Compound	Symmetry	System	Method	Transition level above valence band (+3/+2) [eV]	Transition level below conduction band (+3/+2) [eV]	Transition level above valence band (+2/+1) [eV]	Transition level below conduction band (+2/+1) [eV]	Transition level above valence band (+1/0) [eV]	Transition level below conduction band (+1/0) [eV]
K2LiGaF6	Fm-3m	Ni on Li's site	hybrid DFT (HSE06)	0.12	8.90	0.90	8.13	6.88	2.15